Simulation summary

r2SCAN predicts that KCl2 (I4/mmm) (remark: without LO-TO splitting) has a highest phonon wavenumber at q = 0 (without LO–TO splitting) of 379 cm⁻¹.

MACE-MPA-0 (machine-learned potential) predicts that Mg2Hf2AsP3 (Pm) (at 3 GPa) (remark: without LO-TO splitting) has a highest phonon wavenumber at q = 0 (without LO–TO splitting) of 318 cm⁻¹.

PET-OMat-S (machine-learned potential) predicts that MgFeF6 (R-3) (+2.4% equibiaxial strain in (0001)) (remark: without LO-TO splitting) has a highest phonon wavenumber at q = 0 (without LO–TO splitting) of 524 cm⁻¹.

PET-OMAD-S (machine-learned potential) predicts that omega-niobium (P6/mmm) (+3% strain along [1-100], no Poisson relaxation) (remark: without LO-TO splitting) has a highest phonon wavenumber at q = 0 (without LO–TO splitting) of 168 cm⁻¹.

r2SCAN+rVV10 predicts that ZrMoSe3Te (P3m1) (under 4 GPa pressure) (remark: without LO-TO splitting) has a highest phonon wavenumber at q = 0 (without LO–TO splitting) of 339 cm⁻¹.

r2SCAN predicts that MgHg3TeSe3 (Cm) (remark: without LO-TO splitting) has a highest phonon wavenumber at q = 0 (without LO–TO splitting) of 277 cm⁻¹.

HISS gives Pt2AgGa2 (P-3m1) (remark: without LO-TO splitting) a highest phonon wavenumber at q = 0 (without LO–TO splitting) of 215 cm⁻¹.

r2SCAN gives Fe2CuAl3 (P4/mmm) (under uniaxial strain of -0.75% in the [110] direction) (remark: without LO-TO splitting) a highest phonon wavenumber at q = 0 (without LO–TO splitting) of 378 cm⁻¹.